## α-cristobalite SiO<sub>2</sub>(101) slab terminated by 4.9 single Si–OH groups per nm² of surface, etch step (*NH)(*O)2SiF + CH3F(g) → (*NH)(*O)SiF2 + *OCH3 (CH3F breaking the Si-O back bond; NH in place of one of the site's O neighbours), simulation cell of 1.63 nm²
r²SCAN+rVV10 results
change in outward dipole moment per cell from the initial surface to the adsorbed products: 0.11 e Å

## tungsten silicide (I4/mmm, No. 139), free-standing 0.91 nm thick (110) film, 4 atomic layers thick, [1-10] transport direction, T = 300 K
PBEsol on rescaled r²SCAN geometries results
remark: not checked against measurements
G<sub>ball</sub>/W: 6.83 G₀/nm
ballistic conductance per unit area: 0.583 ×10¹⁵ S/m²
ballistic conductance per unit area relative to bulk: 4.24
conductivity normalised by its bulk value at the same constant τ: 2.79

## amorphous In-Ga oxide (In:Ga = 2:1), Ga atom (bonded to 4 O; 3.10 Å from the defect) at an O vacancy holding one H (charge +1; as H on metal; the missing O was bonded to 2 In and 1 Ga; nearest metals In at 1.9 Å, In at 2.1 Å, Ga at 2.6 Å, Ga at 3.1 Å and Ga at 3.3 Å)
r²SCAN results
remark: such values missed their lab check; a learned potential made the glass
⁷¹Ga quadrupole coupling C_Q (eQV_zz/h): 20.7 MHz
asymmetry η<sub>Q</sub> of the quadrupole coupling tensor: 0.50

## atomic H adsorbed on GaN(0001), with three F for every four top Ga atoms, coverage of 0.95 × 10¹⁴ cm⁻²
RPBE-D3//r²SCAN+rVV10 results
remark: not checked against measurements; distant slab atoms move, so it may depend on the cell's size; the slab has an unscreened polarization field; a bond of the surface opens
E<sub>ad</sub> (negative values indicate attraction to the surface): -1.71 eV
adsorption energy per half H<sub>2</sub> molecule consumed, free H<sub>2</sub> as reference: 0.58 eV

## amorphous In-Zn oxide (In:Zn = 5:1), O atom (bonded to 3 In and 1 Zn; 2.84 Å from the defect) at interstitial H (charge -1; as H on metal; nearest metals In at 1.9 Å, In at 2.3 Å, Zn at 2.6 Å, Zn at 2.9 Å and In at 3.2 Å)
r²SCAN results
remark: such values missed their lab check; a learned potential made the glass; usually not the lowest form at this charge
¹⁷O C_Q: -2.57 MHz
asymmetry η<sub>Q</sub> of the quadrupole coupling tensor: 0.86

## an O vacancy with added 2 F near the interface of amorphous Al2O3 on amorphous In3GaZn2O8, 6.7 Å into the amorphous In3GaZn2O8 from interface 2
HSE results
remark: one site in one model; the defect moves or rebonds away from this site; a lower structure may be missing; not checked against measurements
dissociation energy into 2 separate interstitial F atoms 5.9 Å into amorphous In<sub>3</sub>GaZn<sub>2</sub>O<sub>8</sub> (positive if bound), Fermi level at the valence band maximum of amorphous In<sub>3</sub>GaZn<sub>2</sub>O<sub>8</sub>: -0.03 eV
F binding energy, positive when bound, referenced to 2 separate F_i 5.9 Å into a-In<sub>3</sub>GaZn<sub>2</sub>O<sub>8</sub>, E<sub>F</sub> at mid-gap of a-In<sub>3</sub>GaZn<sub>2</sub>O<sub>8</sub>: -0.03 eV
interstitial-F binding energy (positive if bound) relative to 2 separate F_i 5.9 Å into amorphous In<sub>3</sub>GaZn<sub>2</sub>O<sub>8</sub>, Fermi energy at the a-In<sub>3</sub>GaZn<sub>2</sub>O<sub>8</sub> CBM: -0.03 eV

## gas-phase reaction CH3CH2OH → C2H4 + H2O
r²SCAN+rVV10//PBE0-D3(BJ) results
remark: the same calculation in ωB97M-V missed its lab check on main-group barriers
activation enthalpy at 298 K (one step): 253.1 kJ/mol

## antipolar orthorhombic (Pbca) HfO2 with Gd on 6.25% of the cation sites, Ti on 3.12% of the cation sites and compensating vacancies on 1.56% of the O sites, stress-free, one quasi-random Hf29Gd2TiO63 cell
r²SCAN results
remark: not checked against measurements
relative energy (polar Pca2_1 phase = 0): -13.6 meV per formula unit

## amorphous In-Ga-Zn oxide (In:Ga:Zn = 3:1:2), O atom (bonded to 1 In, 1 Ga and 2 Zn; 3.15 Å from the defect) at an O vacancy holding one H (charge -1; as H on metal; the missing O was bonded to 1 In, 1 Ga and 2 Zn; nearest metals Zn at 1.9 Å, Ga at 1.9 Å, Zn at 2.4 Å, In at 3.2 Å and Ga at 3.4 Å)
r²SCAN results
remark: such values missed their lab check; a learned potential made the glass; it may ionize in a larger cell; metals trap two of the electrons, and in HSE06 such forms are almost never as stable as charge +1
¹⁷O C_Q: -2.51 MHz
asymmetry η<sub>Q</sub> of the quadrupole coupling tensor: 0.60

## dissociation of adsorbed SiHN(C(CH<sub>3</sub>)(NCH(CH<sub>3</sub>)<sub>2</sub>))(CH(CH<sub>3</sub>)<sub>2</sub>) into adsorbed iPr-amd and adsorbed SiH on Ni/Si-terminated NiSi(111), iPr-amd: N,N'-diisopropylacetamidinate
rev-vdW-DF2 results
remark: this method missed its lab check; the surface itself rearranges; the saddle has no imaginary mode on a rigid slab
E<sub>a</sub> from the adsorbed reactant: 0.47 eV

## thermal ALD of Rh on Rh(111) using Rh(C<sub>2</sub>H<sub>4</sub>)<sub>2</sub>(acac) and N<sub>2</sub>O, doses: 10 Pa for 2 s then 100 Pa for 10 s, with 5 s purges, acac: acetylacetonate
a mean-field microkinetic model on r²SCAN+rVV10//rev-vdW-DF2 (worse than guessing on published processes) results
remark: this model missed its lab check; the model has no sink for the precursor's carbon, so any that stays limits growth; the slab's lower magnetic state isn't used; self-limited growth
net areal density of Rh atoms added per cycle at 300 °C: 2.2 atoms/nm²
net areal density of Rh atoms added per cycle at 400 °C: 3.5 atoms/nm²

## gas-phase ion-pair dissociation e⁻ + IrF<sub>3</sub>Cl → IrF<sub>3</sub>⁺ + Cl⁻ + e⁻
ωB97M-V//ωB97X-D3(BJ) results
remark: not checked against measurements; includes a large, rough spin-orbit shift; a ground state's spin is unsure
reaction threshold energy from thermochemistry at 0 K: 10.03 eV

## clean (110) face of GeO<sub>2</sub> in the rutile structure, surface O atom (bonded to 2 Ge; level with the surface's top heavy atom; one of 6 alike)
r²SCAN on r²SCAN+rVV10 geometries results
ground-state QTAIM charge of O: -1.21 e
q<sub>Bader</sub>(O) with the core hole (hole charge included): -0.72 e

## amorphous InGaZnO4 with 6.9 OH per nm², reaction O-H* + O-SiH2(NHtBu)* → (O)2SiH2* + tBuNH2 (later ligand exchange; following O-H* + SiH2(NHtBu)2 → O-SiH2(NHtBu)* + tBuNH2; the grafted Si is bonded to one O of the surface), 1.16 nm² cell
r²SCAN+rVV10 results
remark: not checked against measurements; may be largely strain; one patch of a glass that a learned potential made; other bonds change too
reaction energy to the separated products: 1.30 eV
desorption energy E<sub>des</sub> (gaseous product): 0.72 eV

## CFO(ads) → CO(ads) + F(ads) on the Ir(111) surface
harmonic transition-state theory on optB88-vdW//rev-vdW-DF2 results
remark: the same calculation in rev-vdW-DF2 missed its lab check on barriers
lg(k<sub>fwd</sub>/s⁻¹) at 200 °C: 10.9
lg(k<sub>fwd</sub>/s⁻¹) at 300 °C: 11.4
lg(k<sub>fwd</sub>/s⁻¹) at 400 °C: 11.7
log10(k<sub>rev</sub>/s⁻¹) at 300 °C, per site at unit coverages: 3.7

## reaction Mo(N(CH3)2)2* + H* → Mo(N(CH3)2)* + HN(CH3)2* on Si-terminated tetragonal MoSi2(112)
RPBE//rev-vdW-DF2 results
remark: this method puts whole depositions too far uphill
ΔE<sub>r</sub> (each adsorbed species calculated separately): 0.48 eV

## m-Hf<sub>0.5</sub>Zr<sub>0.5</sub>O<sub>2</sub> (010) slab in vacuum (P21/c, 6 cation layers), alternating Hf and Zr planes, 1 O per surface per 27 Å² cell replaced by 2 Cl each
PBEsol on r²SCAN+rVV10 geometries results
remark: not checked against measurements
surface formation energy (mean of both faces, relative to the crystal and free HCl and H2O at 0 K): 1.0 J/m2
ΔE vs. bulk m-phase (P21/c) and free HCl and H<sub>2</sub>O at 0 K: 288.5 meV per cation
reaction energy relative to the bare film per O replaced by 2 Cl, consuming HCl and releasing H<sub>2</sub>O (negative if favorable): -0.583 eV
size of the vacuum-level shift from one face to the other: 0.33 eV

## Mg/Nb co-substituted wurtzite GaN with cation-site fractions of 25% Mg and 12.5% Nb, no applied stress, one quasirandom Ga<sub>30</sub>Mg<sub>12</sub>Nb<sub>6</sub>N<sub>48</sub> supercell, lowest-energy route found for polarity inversion of 48 f.u., path unconstrained
r²SCAN results
remark: not checked against measurements
polarisation switching barrier: 74.2 meV per formula unit

## otherwise H-covered 4H-SiC(000-1) with bilayer steps, reaction SiCl2(g) → SiCl2* (addition to dangling bonds; the Si atom bridges the two sites) at an atom of a step's edge and the lower terrace's nearest (bare Si and bare C), 2.62 nm² cell
HSE06-D3(BJ)//r²SCAN+rVV10 results
remark: r2SCAN+rVV10 missed its lab check on barriers; a barrierless path may exist
ΔE‡ (from the adsorbed state): 0.09 eV
TS energy vs. separated reactants: -1.99 eV
reverse barrier height E<sub>b</sub>,rev: 2.59 eV

## clean (0001) surface of ruthenium, reaction TaCl5 → TaCl4* + Cl* at a full inhibitor layer of aniline (bound by aniline → C6H6N* + ½ H2; 1.9 per nm²), A = 1.57 nm² per cell
rev-vdW-DF2//r²SCAN+rVV10 results
remark: not checked against measurements; a higher saddle may lie on the way; the inhibitors move aside, over an unknown barrier
apparent activation energy relative to the separated reactants: -2.08 eV
barrier height measured from the adsorbed state: 0.13 eV
change in transition-state energy on inhibition, inhibited minus uninhibited, most favourable site on each surface: 1.27 eV

## wurtzite Zn0.67Mg0.33O with S on 2.08% of the anion sites, stress-free, one quasi-random Zn32Mg16O47S cell, single domain
r²SCAN results
remark: not checked against measurements
elastic constant C<sub>11</sub>: 203 GPa
elastic constant C<sub>12</sub>: 117 GPa
elastic constant C<sub>13</sub>: 103 GPa
elastic constant C<sub>33</sub>: 193 GPa
elastic constant C<sub>44</sub>: 43 GPa

## [Ti(OH)<sub>4</sub>(H<sub>2</sub>O)<sub>2</sub>](aq) + C<sub>3</sub>H<sub>7</sub>NO<sub>3</sub> ⇌ [Ti(C<sub>3</sub>H<sub>6</sub>NO<sub>3</sub>)(OH)<sub>3</sub>(H<sub>2</sub>O)](aq) + 2 H<sub>2</sub>O, ligand, in any protonation state: L-serinate
r²SCAN-D4/SMD//B3LYP-D4 with 12 explicit outer waters results
remark: not checked against measurements, and ωB97M-V/SMD's mean absolute error on binding constants is 1.8 log units
log10(K<sub>eq</sub>) at T = 25 °C: 6.4

## gaseous Cp, name: cyclopentadienyl radical
r²SCAN-D4//ωB97X-D3(BJ) results
remark: this method's mean absolute error is over its lab check's limit
adiabatic electron affinity EA_ad: 1.69 eV

## CH<sub>2</sub>CHCCH/CoAl(110) with mixed Al/Co termination
rev-vdW-DF2 results
remark: this method missed its lab check on binding energies
harmonic Gibbs free energy of adsorption at 10 Pa and 200 °C: -1.68 eV
harmonic Gibbs free energy of adsorption at 10 Pa and 300 °C: -1.37 eV
harmonic Gibbs free energy of adsorption at 10 Pa and 400 °C: -1.06 eV